First-principles data

Au₂InTi (P4/mmm) by SevenNet-l3i5 (machine-learned potential) (remark: doubtful: it relaxed to a cell whose proportions differ from the given one's by over 8%) → formation enthalpy -0.36 eV per atom
Co₅MoTi₆ (Immm) by PBEsol → D(E) averaged from about 0.4 eV below to about 0.4 eV above EF 0.912 states/eV per atom, spin polarisation near the Fermi level 11.10 %, largest local magnetic moment (spin contribution) 0.573 μ_B